First-principles data

Formula & Symmetry & Case & Method & Vacuum work function [eV] \\
\hline
Ni$_{2}$Ga$_{3}$ & P$\bar{3}$m1 & (10$\bar{1}$0) face, spin-restricted & DFT (r2SCAN) & 4.6 \\
FeCo4Ni8 & C2/m & (311) surface & DFT (r2SCAN) & 5.0 \\
NdMg$_{12}$ & I4/mmm & (1 1 2) face & DFT (r2SCAN) & 3.5 \\
Ti$_{3}$Ni$_{4}$Ga$_{2}$ & P$\bar{3}$m1 & (11$\bar{2}$0) face, spin-restricted & DFT (r2SCAN) & 4.3 \\